Simulation summary

| Crystal | Symmetry | System | Method | Distance between the B-As neighbours that the load stretches most (at 12.5% tensile strain) [Å] | Distance between the B-As neighbours that the load stretches most (at 14.1% tensile strain) [Å] | Distance between the B-As neighbours that the load stretches most (at 15% tensile strain) [Å] | Distance between the B-As neighbours that the load stretches most (at 16.2% tensile strain) [Å] | Distance between the B-As neighbours that the load stretches most (at 17.5% tensile strain) [Å] |
|---|---|---|---|---|---|---|---|---|
| BAs | F-43m | under a constant hydrostatic tension of 2 GPa, in tension along [111], other stresses relaxed, stress and strain counted from the hydrostatic state | r²SCAN | 2.361 | 2.412 | 2.442 | 2.491 | 2.548 |